transition-state theory on rev-vdW-DF2//r2SCAN+rVV10 predicts that MoOCl4 adsorbed on a full inhibitor layer of acetic acid (bound by AcOH + OH* → C2H3O2* + H2O; 3.4 per nm²) on non-crystalline SiO2 with 4.1 surface OH groups per square nanometer (lateral cell area: 1.45 nm²) (remark: not checked against measurements; one patch of a glass that a learned potential made; the slab has a lower form; with estimated vibrations) has an Arrhenius Ea for molecular desorption at 400 °C of 0.90 eV, a log10 of the rate coefficient for molecular desorption in s⁻¹ at 250 °C of 9.4, a log10 of the rate coefficient for molecular desorption in s⁻¹ at 400 °C of 11.4 and a log10 of the rate coefficient for molecular desorption in s⁻¹ at 550 °C of 12.6.